Simulation summary

## VP₂O₇ in P1, S_O (site 2 of 4), substituted fraction x = 1/28
HSE06 results
a-axis lattice constant: 4.378 angstrom
cell length b: 15.90 angstrom
lattice constant c: 8.075 angstrom
mean distance between the dopant and the closest atom: 1.940 angstrom
relative change in mean atomic volume: 2.400 %

## A15 niobium-tin, W_Sn, substituted fraction x = 1/8
r2SCAN results
a-axis lattice constant: 5.290 angstrom
mean dopant–neighbour distance over the 12 closest atoms: 2.908 angstrom
relative change in mean atomic volume: -0.797 %

## W₂MoVS₈ (tungsten molybdenum vanadium sulfide) in Imm2, As_S (site 3 of 4), substituted fraction x = 1/16
r²SCAN+D3(BJ) results
a-axis lattice constant: 3.182 angstrom
cell length b: 24.16 angstrom
lattice constant c: 5.520 angstrom
mean dopant–neighbour distance over the 3 closest atoms: 2.532 angstrom
relative change in mean atomic volume: 0.166 %

## intermetallic Hf₂CrIn in P4/mmm
PBEsol results
a-axis lattice constant: 3.258 angstrom
lattice constant c: 6.981 angstrom
crystallographic density D_x: 11.74 g/cc
mean distance to the closest neighbouring atom: 2.819 angstrom
shortest interatomic distance d_min: 2.740 angstrom